DFT results

[r2SCAN] 2H-aluminum nitride, Li_Al–O_N center, charge state -1: mean Bader charge on 2 Al atoms at 4.0 Å from the defect centre = 2.40 e